Simulation summary

compound	case	functional	remark	log10 of the rate constant in cm³ molecule⁻¹ s⁻¹ (100 °C, high-pressure limit)	log10 of the rate constant in cm³ molecule⁻¹ s⁻¹ (200 °C, high-pressure limit)	log10 of the rate constant in cm³ molecule⁻¹ s⁻¹ (300 °C, high-pressure limit)	log10 of the rate constant in cm³ molecule⁻¹ s⁻¹ (400 °C, high-pressure limit)
the gas-phase oxidative addition Rh(C2H4)Cp + H2O → RhH(C2H4)Cp(OH)	-	transition-state theory with Eckart tunneling on r2SCAN-D4//ωB97X-D3(BJ)	the same calculation in ωB97M-V missed its lab check on rates; may be far slower at low pressure	-14.3	-14.1	-14.0	-13.9
gas-phase reaction HN(CH3)2 + SiH(OSiH3)3 → H2 + Si(OSiH3)3(N(CH3)2)	second reactant: a molecular model of a hydride; surface modeled: silica	transition-state theory with Eckart tunneling on r2SCAN-D4//ωB97X-D3(BJ)	not checked against measurements	-29.4	-26.5	-24.5	-23.1